Task: estimate the GGA-PBEsol result for PtAl2 (Fm-3m) (fluorite-type structure, under a constant hydrostatic pressure of 8 GPa, in tension along [100], other stresses relaxed, stress and strain counted from the hydrostatic state) (remark: past the first instability in r2SCAN).
Answer: true stress at 25% tensile strain 22.1 GPa, true stress at 27.5% tensile strain 24.8 GPa, true stress at 30% tensile strain 27.7 GPa, true stress at 32.5% tensile strain 30.9 GPa, true stress at 35% tensile strain 33.8 GPa and true stress at 37.5% tensile strain 36.4 GPa

Task: estimate the RPBE result for GaSb (F-43m) (under a constant hydrostatic tension of 2 GPa, in tension along [111], other stresses relaxed, stress and strain counted from the hydrostatic state).
Answer: true stress at 1% tensile strain 0.69 GPa, true stress at 2.5% tensile strain 1.64 GPa, true stress at 5% tensile strain 2.98 GPa, true stress at 7.5% tensile strain 4.04 GPa, true stress at 10% tensile strain 4.71 GPa and true stress at 11.9% tensile strain 4.88 GPa

Task: estimate the r²SCAN result for an ordered alloy with P substituting for 1 of 16 Ru atoms in Ru (P63/mmc) (neutral Ru15P cell of symmetry Pm, in tension along [0001], other stresses relaxed) (remark: run without spin, though a magnetic state lies lower at the highest stress; the cell distorts with no load, and only one orientation of that was followed).
Answer: true stress at 10.6% tensile strain 30.5 GPa, true stress at 11.2% tensile strain 29.7 GPa and true stress at 12.5% tensile strain 28.7 GPa

Task: estimate the r²SCAN result for FeAl (Pm-3m) (in tension along [100], other stresses relaxed) (remark: a lower, probably false magnetic state was set aside; run without spin, though a magnetic state lies lower at the highest stress).
Answer: true stress at 1% tensile strain 1.96 GPa, true stress at 2.5% tensile strain 4.71 GPa and true stress at 5% tensile strain 8.78 GPa